Crystal  Theory  Remark  Result
Al-terminated θ-CuAl₂(001) surface with one Al atom at 4.7 Å depth replaced by Ru  BEEF-vdW on rescaled rev-vdW-DF2 geometries  the same calculation in rev-vdW-DF2 missed its lab check on pure metals  substitution energy (Ru taken from solid Ru, Al returned to solid Al) -0.23 eV
Ag in place of one Rh atom 2.3 Å below the Al/Rh-terminated RhAl(110) surface  rev-vdW-DF2  this method missed its lab check on pure metals  substitution energy (Ag taken from solid Ag, Rh returned to solid Rh) 1.93 eV; segregation energy (from the like site 4.3 Å deep, negative if this site is favored) -0.53 eV
As substituting for one Rh atom at a depth of 2.2 Å in Rh(111)  BEEF-vdW on rescaled rev-vdW-DF2 geometries  the same calculation in rev-vdW-DF2 missed its lab check on pure metals  substitution energy (As taken from gaseous AsH3 minus 3/2 H2, Rh returned to solid Rh) -0.95 eV; segregation energy (from the like site 4.3 Å deep, negative if this site is favored) -0.19 eV
substitutional B at the Co site 4.1 Å below the Al/Co-terminated CoAl(110) surface  rev-vdW-DF2  this method missed its lab check on pure metals; run without spin, though it may be magnetic  substitution energy (B taken from gaseous BH3 minus 3/2 H2, Co returned to ferromagnetic solid Co) 1.83 eV